Calculated properties

crystal  case  functional  remark  result
free-standing (0001) film of hexagonal La2O3, space group P-3m1, 8 cation layers thick  indexing cell: 3.9 × 3.9 × 6.1 Å, adsorbates: none  r²SCAN+rVV10  not checked against measurements  effective coordination number (ECoN) of cation layer 1, counted from the surface (average of the two surfaces) 4.8; effective coordination number (ECoN) of cation layer 2, counted from the surface (average of the two surfaces) 6.0; effective coordination number (ECoN) of cation layer 3, counted from the surface (average of the two surfaces) 6.0; effective coordination number (ECoN) of cation layer 4, counted from the surface (average of the two surfaces) 6.0
free-standing (201) slab of antipolar orthorhombic (Pbca) Hf0.5Zr0.5O2 with 8 cation layers  6 H2O adsorbed on each side of the slab per 75 Å² cell, Hf and Zr on alternating planes, indexed to a 10.0 × 5.2 × 5.1 Å bulk cell  r²SCAN+rVV10  not checked against measurements; some molecules are loosely bound and turn easily; sensitive to the arrangement of H  ECoN in cation layer 1 (numbered from the side with the higher vacuum level) 6.3; ECoN in cation layer 2 (numbered from the side with the higher vacuum level) 6.9; ECoN in cation layer 3 (numbered from the side with the higher vacuum level) 6.8; ECoN in cation layer 4 (numbered from the side with the higher vacuum level) 6.8; ECoN in cation layer 5 (numbered from the side with the higher vacuum level) 6.8; ECoN in cation layer 6 (numbered from the side with the higher vacuum level) 6.8